First-principles data

When gaseous SiH2ClBr (name: bromochlorosilane) is calculated with ωB97M-V without VV10//ωB97X-D3(BJ), the dipole moment is 1.13 D and the rotationally averaged electronic polarisability in the static limit is 9.15 Å3.
When the gas-phase dissociative electron attachment e⁻ + ZrCpCl → ZrCp⁻ + Cl is calculated with PBE0-D3(BJ)//ωB97X-D3(BJ) (remark: not checked against measurements), the minimum energy thermochemically required for the reaction at 0 K is 4.86 eV.
When tetragonal (P42/nmc) HfO2 with Al on 6.25% of the cation sites and compensating vacancies on 1.56% of the O sites (stress-free, one quasi-random Hf30Al2O63 cell) is calculated with r²SCAN+rVV10 (remark: this method missed its lab check; the tetragonal cell is distorted, and is tetragonal only on average), the average clamped static dielectric constant is 28.7, the smallest eigenvalue of the static ε_r tensor at zero strain change is 20.9, the middle principal static relative permittivity at fixed strain is 30.8 and the largest principal static dielectric constant at fixed strain is 34.3.
When polar orthorhombic (Pca21) HfO₂ with Sc on 3.12% of the cation sites and F on 1.56% of the anion sites (zero pressure, single Hf₃₁ScO₆₃F SQS realization, uniform (no nucleation or domain walls) switching through the tetragonal phase) is calculated with r²SCAN+rVV10, the V‡ per cation site is 33.13 Å3 and the calculated E_g (at the transition state) is 5.21 eV.
When the gas-phase reaction B(OEt)3 → B(OEt)2 + OEt is calculated with a collision-limit estimate on ωB97M(2)//PBE0-D3(BJ) (remark: not checked against measurements), the log10 k_∞ (s⁻¹), upper bound, 200 °C is -40.9, the log10 k_∞ (s⁻¹), upper bound, 300 °C is -30.0 and the log10 k_∞ (s⁻¹), upper bound, 400 °C is -22.4.
When Al(CH₃)₃/Ru(101̄1) is calculated with rev-vdW-DF2 (remark: this method missed its lab check; some starts fell apart, so it may be short-lived), the surface binding energy of the adsorbate, E_b (negative if bound) is -2.31 eV and the formation energy w.r.t. Al(s) + CH₄(g) + H₂(g) is -0.30 eV.
When a freestanding (001)-oriented HfO₂ thin film 6 cation layers thick, cut from the ferroelectric orthorhombic Pca2_1 phase (polar axis c, with 2 × (O added as a peroxide) on each face per 26 Å² cell, faces named by its polarization as cut) is calculated with r²SCAN+rVV10 (remark: not checked against measurements; the film left that phase as it relaxed, and what it became depends on the search; the k-mesh can miss a band edge), the ionization potential (IP) on the positive-polarization side is 7.70 eV, the VBM depth below the vacuum level of the negative polar face is 7.69 eV, the electron affinity (EA) on the face with positive polarisation charge is 4.21 eV, the electron affinity (negative polarization face) is 4.21 eV and the calculated E_g (counting any surface states) is 3.49 eV.
When FE Hf₀.₅Zr₀.₅O₂(111) (Pca2_1) between (111)-oriented copper plates with no voltage across them (6 cation layers, ordered alloy, fcc Cu strained to match the film, abrupt interfaces, single domain, polarization referenced to cubic fluorite, layers numbered along the polarization direction) is calculated with r²SCAN+rVV10 (remark: not checked against measurements; the electrode is strained by up to 5.7%), the average Bader charge of the cations in cation plane 1 is 2.62 e, the average Bader charge of the cations in cation plane 2 is 2.68 e, the average Bader charge of the cations in cation plane 3 is 2.68 e, the average Bader charge of the cations in cation plane 4 is 2.68 e, the average Bader charge of the cations in cation plane 5 is 2.68 e and the average Bader charge of the cations in cation plane 6 is 2.57 e.
When adsorbed cyclo-C(CHCH₂)CHCHCHCH on the (110) surface of molybdenum is calculated with rev-vdW-DF2, the q_ads (Bader) is -1.34 e, the ΔΦ upon adsorption (1 adsorbate per 1.12 nm²) is -0.75 eV and the ω_max of the adsorbate (harmonic) is 3089 cm^-1.
When one impact of a neutral 5 eV Ar atom on (0001) graphite surface (θ_i = 45° from the normal, impact parameters b_1 = 1.47 Å and b_2 = 0.92 Å (both top-layer C), T_s = 0 K) is calculated with r²SCAN molecular dynamics (remark: not checked against measurements; the total energy wasn't well conserved; one trajectory, not a mean), the Ar kinetic energy after reflection is 2.71 eV and the retained energy fraction of reflected Ar is 54.3 %.
When ZnInGaO4 (R3m) (ordered model, 300 K, relaxation-time approximation) is calculated with HSE06 (partly with r²SCAN force constants) + Boltzmann transport (3- and 4-phonon and isotope scattering) (remark: the real, disordered material conducts heat much less well), the cutoff phonon mean free path for 10% accumulation of κ_lat is 8.7 nm, the cutoff phonon mean free path for 50% accumulation of κ_lat is 180 nm and the cutoff phonon mean free path for 90% accumulation of κ_lat is 2400 nm.
We ran HSE06 on r²SCAN+rVV10 geometries on substitutional N on the O site at the 180° domain wall lying in the (100) plane of tetragonal PbTiO₃ (a and b constrained to SrTiO₃ substrate values, total defect charge q = -1, defect at x, y, z = (0.5, 0.5, 0) in the non-polar parent phase cell, one per 65 Å² of wall area, no bowing or kinks during wall motion) (remark: not checked against measurements; uncorrected for its images' field, which can attract the wall; may not be converged with the cell's length) and found that its easier-direction activation barrier for a domain-wall step across the defect is 0.325 eV, its barrier to the wall stepping through the defect in the less favourable direction is 0.325 eV, its overall migration barrier of the domain wall past the defect in the easier direction is 0.561 eV and its overall barrier to wall passage through the defect, higher-barrier direction is 0.563 eV.